formula, case, method, remark, ¹¹⁵In quadrupolar coupling constant C_Q [MHz]
non-crystalline InGaZnO4, "In atom (bonded to 5 O and 1 H; to 5 O without the defect; 2.10 Å from the defect) at interstitial H (charge -1; as H on metal; nearest metals Zn at 1.7 Å, In at 2.1 Å, Zn at 2.9 Å, Ga at 3.0 Å and In at 3.2 Å)", HSE06 on r²SCAN geometries, "such values missed their lab check, which had only other elements; a learned potential made the glass; usually not the lowest form at this charge; includes a lasting rearrangement of the glass; the sign means little, as η is near 1", -173